DFT results

When Nb on Al's site in α-Al2O3 (R-3c) (charge -1, 3 unpaired electrons) is calculated with HSE06, the Nb-O bond length (3 nearest O atoms) is 2.10 angstrom, the Nb–O bond-stretching force constant (3 nearest O neighbours) is 12.7 eV/Å², the Nb–O distance (4th to 6th nearest O atoms) is 2.16 angstrom and the bond-stretching force constant k between Nb and its 4th through 6th closest O atoms is 9.2 eV/Å².